amorphous multicomponent oxide with In, Ga and Zn cations in a mole ratio of 1:1:4, Zn atom (bonded to 4 O at 1.88 to 1.99 Å), melt-quench model no. 6, without defects / r2SCAN with semicore states (remark: such values missed their lab check; a learned potential made the glass) / quadrupole coupling C_Q of ⁶⁷Zn: -16.9 MHz
a shorted capacitor of polar (Pca21) Hf0.5Zr0.5O2 (001) between Ta-ended TaN(111) electrodes, 8 cation planes thick, ordered alloy, rock-salt TaN strained to fit the film, abrupt single-domain model, polarization counted from cubic fluorite, with 1/2 O added and 1/2 H added for each outermost cation at its top interface, polarized away from the top interface, at the interface that the polarization points away from / r2SCAN+rVV10 (remark: not checked against measurements; an electrode reconstructed) / distance from the film's outermost cations to the electrode's first plane: 3.00 Å / buckling of the electrode's first plane: 0.16 Å / Bader charge of the nearer half of the electrode: 10.23 e/nm² / mean Bader charge of the film's outermost H: -0.56 e / mean Bader charge of the film's outermost O: -1.33 e / greatest height of the film's H beyond its outermost cations: 1.75 Å
InClI2···HI precursor complex on the gas-phase protolysis pathway to InI3 + HCl, multiplicity: singlet / PBE0-D3(BJ)//ωB97X-D3(BJ) (remark: not checked against measurements) / enthalpy at 298 K relative to the separated reactants: -27.8 kJ/mol
Al7BN8 (space group Cm), cobalt on the aluminum site (Co_Al), chemically ordered alloy, 4b position with a first shell of 4 N at a mean radius of 1.90 Å, growth most favourable to this defect, μ − μ_element = 0 eV for Co and -2.23 eV for Al / r2SCAN with HSE06 band edges (remark: the host itself is unstable; the chemical potentials are unsure; the defect may not keep this charge in a larger cell; an unsure finite-size correction; not checked against measurements) / formation energy with Fermi level at valence band top (charge +4): -0.01 eV
IrCl(CO)3 adsorbed on Ir(111) with an B precoverage of 21.3 nm⁻², supercell area of 1.03 nm² / optB88-vdW//rev-vdW-DF2 (remark: the same calculation in rev-vdW-DF2 missed its lab check on clean surfaces; the surface itself rearranges; an adsorbed state may be short-lived; the search may have missed a lower arrangement of the layer) / adsorption energy (negative if bound): -2.30 eV
arsenic replacing one titanium atom 1.0 Å below the silicon-terminated (021) face of C49-TiSi2, lattice parameters a < c < b, relaxed As sits off-site / rev-vdW-DF2 (remark: this method missed its lab check on pure metals; the real surface would probably be partly covered by its own adatoms; reference state: metastable, as a structure with a displaced host atom lies lower) / segregation energy (from the like site 4.5 Å deep, negative if this site is favored): -1.86 eV
polar orthorhombic (Pca21) ZrO2, (101) film at +2% biaxial strain, uniform polarization reversal with oxygen crossing the cation planes, through Pbcm / LDA (remark: the same calculation in r2SCAN+rVV10 missed its lab check; real films switch at far lower fields) / intrinsic coercive field from the path's steepest slope (forward): 16.9 MV/cm / intrinsic coercive field from the path's steepest slope (backward): 16.9 MV/cm
gaseous NbF5(OH2), name: aquapentafluoroniobium / binary-encounter-Bethe (BEB) theory on G0W0 levels//ωB97X-D3(BJ) (remark: not checked against measurements) / peak total electron-impact ionization cross section: 12.2 Å² / electron energy at the peak of the ionization cross section: 112 eV
Si-H bond oxidation by H2O2 with NH3 in aqueous solution, Si(GeH3)3-H cluster model of SiGe, 3 extra explicit H2O, preassociated etchant at 1 mol/L, multistep oxidation / ωB97M-V/SMD//B3LYP-D4 (remark: this method missed its lab check; probably too high, as this functional overestimates saddles with a long O-O bond) / gas-phase electronic part of the Gibbs energy barrier at 25 °C: 76.0 kJ/mol / continuum solvation part of the Gibbs energy barrier at 25 °C: -9.9 kJ/mol / zero-point part of the Gibbs energy barrier at 25 °C: -0.6 kJ/mol / thermal enthalpy part of the Gibbs energy barrier at 25 °C: 2.0 kJ/mol / entropic (-TΔS) part of the Gibbs energy barrier at 25 °C: 53.9 kJ/mol
Co(100) surface (space group Fm-3m), assuming the surface does not reconstruct / RPBE on rescaled PBEsol geometries (remark: not checked against measurements) / surface energy: 2.2 J/m² [experimental value: Co (Fm-3m): mean surface energy = 2.282 J/m² (high temperature, near melting point)]
O vacancy with 2 N in place of 2 O beside it near the interface of monoclinic HfO2(001) on amorphous SiO2, defect depth 0.7 Å from interface 1, host m-HfO2 / HSE (remark: one site in one model; involves a charge at which two N have bonded as N2 or its anion; the defect moves or rebonds away from this site) / net spin moment (charge state +5): 1 μB / largest Hirshfeld spin of one atom, on N (charge state +5): 0.59 μB
vacant Al site close to the coherent, pseudomorphic Al0.25Ga0.75N/GaN(0001) interface, d = 3.5 Å into Al0.25Ga0.75N from interface 2, (000-1) N-face of GaN abutting Al0.25Ga0.75N, NN: 4 N / HSE (remark: one site in one model; the defect moves or rebonds away from this site; this method missed its lab check) / isotropic N-14 hyperfine coupling of the atom with the most spin (charge state +4): 33.7 MHz
PtSSe (Se-Pt-S from the bottom) on HfS2 bilayer in AbC AbC stacking, bottom-up stacking notation, uppercase anions, strained into a commensurate 1×1 cell / optB86b-vdW (remark: not checked against measurements; sensitive to the choice of valence shells) / interlayer spacing between the facing atomic planes: 2.967 Å
4H-SiC (space group P63mc), B on Si's site next to Mg on Si's site, 4H polytype, charge -1, spin 1, on the quasi-cubic site of Si and the quasi-cubic site of Si, about C1 symmetry, nucleus: C with 1 B at 1.78 Å and 3 Si at 1.88 to 1.90 Å, 2.63 Å from the atom with the most spin / HSE (remark: the ground state is unsure) / isotropic ¹³C hyperfine coupling a: 29.4 MHz / axial ¹³C hyperfine coupling b (A∥ = a + 2b): 4.84 MHz / net spin on the atom (in its Voronoi cell): 0.098 electrons / net s spin on the atom (in its PAW sphere): 0.010 electrons / net p spin on the atom (in its PAW sphere): 0.055 electrons
tetragonal Hf0.5Zr0.5O2:Se (P42/nmc), 6.25% anion-site substitution, fully relaxed, single Hf16Zr16O60Se4 SQS / LDA (remark: not checked against measurements; the tetragonal cell is distorted, and is tetragonal only on average) / mean optical permittivity: 6.02
parallel-plate capacitor of wurtzite-type Al0.67Sc0.33N(0001) with both Mo(110) plates grounded, 8 cation planes thick, ordered alloy with zigzag chains of the rarer cation, bcc Mo strained to fit the film, abrupt single-domain model, polarized from bottom to top, with one N vacancy in the layer of cation plane 7 from the bottom, one per 83 Å², neutral cell, planes counted from the interface that the polarization points away from / r2SCAN+rVV10 (remark: not checked against measurements) / defect-induced band shift relative to the Fermi level in cation plane 7: -0.38 eV / defect-induced band shift relative to the Fermi level in cation plane 8: -0.11 eV
O_i near SiO2/4H-SiC on the polar (0001) and (0001̄) faces (model 3), SiO2/4H-SiC interface 1 (Si face, (0001)), 4.6 Å into the 4H-SiC, bonded to 1 C and 1 Si for q = 0, to 3 Si for q = -2 / r²SCAN (remark: one site in one model; the same calculation in HSE06 missed its lab check) / transition level above valence band of 4H-SiC (0/-2): 2.34 eV
WC (space group P-6m2), germanium diffusing by the vacancy mechanism, occupying the C lattice site, associated with a missing C atom / PBEsol on r2SCAN geometries (remark: not checked against measurements) / solute-vacancy binding energy (positive if they attract): 0.22 eV
amorphous indium zinc oxide with an atomic In:Zn ratio of 1:2, O atom (neighbours Zn at 1.97 Å (which has 4 O), In at 2.10 Å (6 O), In at 2.14 Å (5 O), In at 2.40 Å (6 O)), undefected host, quenched structure no. 1, broadening width 1 eV, energies corrected to reproduce the experimental peak in ZnO / r2SCAN with half a core hole (remark: not checked against measurements; a learned potential made the glass) / peak cross-section of the O K-edge absorption (1st of 4 peaks): 0.98 Mb / peak cross-section of the O K-edge absorption (2nd of 4 peaks): 0.96 Mb / peak cross-section of the O K-edge absorption (3rd of 4 peaks): 0.91 Mb / peak cross-section of the O K-edge absorption (4th of 4 peaks): 0.50 Mb
gaseous Si(CH2tBu)Cl3, name: trichloro(neopentyl)silane / binary-encounter-Bethe (BEB) theory on G0W0 levels//ωB97X-D3(BJ) (remark: this method missed its lab check) / peak total electron-impact ionization cross section: 27.1 Å²
amorphous multicomponent oxide with In, Ga and Zn cations in a mole ratio of 1:4:1, O atom (bonded to 1 In and 2 Ga; to 1 In, 2 Ga and 1 Zn without the defect; 3.91 Å from the defect) at an O vacancy (charge +2; the missing O was bonded to 2 Ga and 1 Zn; nearest metals Ga at 2.0 Å, Ga at 2.3 Å, Ga at 2.6 Å, Zn at 2.7 Å and In at 3.4 Å) / HSE06 on r2SCAN geometries (remark: such values missed their lab check; a learned potential made the glass; includes a lasting rearrangement of the glass) / quadrupole coupling C_Q of ¹⁷O: 4.45 MHz
chlorine substituting for oxygen in amorphous indium gallium zinc oxide (In:Ga:Zn = 2:1:1), on a fourfold-coordinated O site with Zn (1.99, 2.02 Å) and In (2.15, 2.17 Å) neighbors in the defect-free host / DD-PBE0 (remark: a learned potential made the glass; not checked against measurements; one site in one model) / Fermi level, counted upwards from the conduction band minimum, at which the ion takes two electrons and parts into a neutral O vacancy and a distant ion (charge +1): -0.15 eV
free-standing (010) slab of polar orthorhombic (Pca21) HfO2 with 6 cation layers, polar axis [001], H2O-covered surfaces (1 H2O/26 Å² each) / one-shot HSE06 on r2SCAN+rVV10 orbitals and geometries (remark: the same calculation in r2SCAN+rVV10 missed its lab check; the bare film is only metastable) / energy change from the bare film (per H2O taken up, negative if favorable): -1.829 eV
CuAl2 (space group I4/mcm), random substitution of aluminum by tungsten, 11.9 defects per 100 lattice sites, i.e. 18% of the Al sublattice / r2SCAN on PBEsol geometries (remark: a cell changed shape, which a film might not allow) / rough share of the projected density of states at the Fermi level (on Cu): 34 % / rough share of the projected density of states at the Fermi level (on Al): 17 % / rough share of the projected density of states at the Fermi level (on W): 49 %
InP(110), clean surface, band of the C-H stretch of CH3 bonded to N (the higher in wavenumber of 2 such; one mode per cell) at the reacting site after the step SiMe3(NMe2) → SiMe3* + NMe2*, 1.5 nm² surface cell / GGA-PBEsol (remark: the product may have lower forms) / harmonic wavenumber: 2883 cm-1
amorphous Ga-Zn oxide (Ga:Zn = 1:1), Zn atom (neighbours O at 1.92, 2.03 and 2.07 Å; H at 1.60 Å; nearest metal Zn at 2.56 Å; 1.6 Å from the defect) at interstitial H (charge -1; as H on metal; nearest metals Zn at 1.6 Å, Zn at 1.8 Å, Ga at 2.9 Å, Zn at 3.2 Å and Zn at 3.3 Å) / r2SCAN ΔSCF (remark: not checked against measurements; a learned potential made the glass; usually not the lowest form at this charge; without the cell's charged background, about 0.2 eV higher per unit of positive charge) / core-level Zn 2p binding-energy shift (relative to its element's mean in the defect-free film): 0.02 eV
zincblende GaAs (space group F-43m), arsenic–gallium defect pair (As_Ga–Ga_As), charge +1, spin 1/2, about Cs symmetry, nucleus: As with 4 Ga at 2.45 to 2.46 Å, 3.97 Å from the atom with the most spin, mean of 2 alike / r2SCAN on HSE06 geometries (remark: probably depends on the cell's size; sensitive to the k-mesh; rough, as it's sensitive to the k-mesh) / quadrupole coupling eQVzz/h of ⁷⁵As: -12.7 MHz
rock-salt ZnO co-doped with 16.7 at.% Li and 16.7 at.% Ga (cation basis), fully relaxed, single Zn32Li8Ga8O48 SQS / LDA (remark: not checked against measurements) / lattice constant a: 4.174 Å
zincblende GaP (space group F-43m), nitrogen–vacancy defect pair (N_P–Vac_P), charge +3, Cs symmetry, local vibrational mode: the 3rd highest of 3 / r²SCAN / harmonic wavenumber: 432 cm-1 / harmonic wavenumber (64-site cell, one k-point): 427 cm-1 / harmonic wavenumber (¹⁵N in place of ¹⁴N at the defect's N): 421 cm-1
dissociation of adsorbed HCHO into adsorbed HCO and H on the Ru(0001) surface precovered with 1.9 MeCp ligands per nm², supercell area of 1.59 nm² / r2SCAN+rVV10//rev-vdW-DF2 (remark: the same calculation in rev-vdW-DF2 missed its lab check on clean surfaces' barriers; an adsorbed state may be short-lived) / reverse activation barrier from the separately adsorbed products: 0.70 eV
bare MgO(100), ordered monolayer of the carboxylic acid C11H5F17O2 (R-COOH → RCOO* + H*, R = 1H,1H,2H,2H-perfluorodecyl, H* on a surface anion), 3.25 molecules per nm², 2 per cell / optB88-vdW on rev-vdW-DF2 geometries (remark: not checked against measurements) / reaction energy per molecule (from the uncoated surface and the gas, negative if favourable): -2.60 eV
extra Rh atom in ordinary-density amorphous SiO2 built by bond switching, mean over the most stable site of each cell / DD-PBE0 on r2SCAN geometries (remark: not checked against measurements; the glass is a bond-switching model) / transition level above valence band (+3/+2): 0.41 eV / transition level above valence band (+2/+1): 3.15 eV / transition level above valence band (+1/0): 6.70 eV / transition level above valence band (0/-1): 8.01 eV